Calculated properties

Q: What does r2SCAN give for gallium niobate in C2/m?
A: The optical dielectric constant is 4.21, the ionic dielectric constant is 10.9, the n is 2.05, the birefringence δ is 0.122, the normal-incidence reflectivity from ε∞ is 0.119 and the high-frequency polarizability α∞ is 9.22 Å³ per formula unit.

Task: estimate the HSE06 result for Cs2Hg3Se4 in Ibam.
Answer: optical dielectric constant 5.45, n 2.33, birefringence δ 0.237, normal-incidence reflectivity from ε∞ 0.160 and high-frequency polarizability α∞ 41.2 Å³ per formula unit

Q: What does r2SCAN give for AuGeAs in C2?
A: The optical dielectric constant is 24.5, the ionic dielectric constant is 2.54, the n is 4.95, the birefringence δ is 1.872, the normal-incidence reflectivity from ε∞ is 0.441 and the high-frequency polarizability α∞ is 13.8 Å³ per formula unit.

Task: estimate the HSE06 result for La3BeInS7 in P63.
Answer: optical dielectric constant 6.15, n 2.48, birefringence δ 0.014, normal-incidence reflectivity from ε∞ 0.181 and high-frequency polarizability α∞ 42.2 Å³ per formula unit

Q: What does r2SCAN give for AgVOF4 in P21/c?
A: The optical dielectric constant is 3.58, the ionic dielectric constant is 4.62, the n is 1.89, the birefringence δ is 0.097, the normal-incidence reflectivity from ε∞ is 0.095 and the high-frequency polarizability α∞ is 10.1 Å³ per formula unit.

Task: estimate the HSE06 result for BiO(NO3) in Aem2.
Answer: optical dielectric constant 3.86, n 1.96, birefringence δ 0.153, normal-incidence reflectivity from ε∞ 0.106 and high-frequency polarizability α∞ 9.12 Å³ per formula unit

Task: estimate the r2SCAN result for ZrTeO5 in C2/c.
Answer: optical dielectric constant 4.26, ionic dielectric constant 12.3, n 2.06, birefringence δ 0.170, normal-incidence reflectivity from ε∞ 0.121 and high-frequency polarizability α∞ 11.0 Å³ per formula unit

Q: What does r2SCAN give for Mg3Al2N4 in C2/c?
A: The optical dielectric constant is 4.47, the ionic dielectric constant is 10.7, the n is 2.11, the birefringence δ is 0.059, the normal-incidence reflectivity from ε∞ is 0.128 and the high-frequency polarizability α∞ is 12.4 Å³ per formula unit.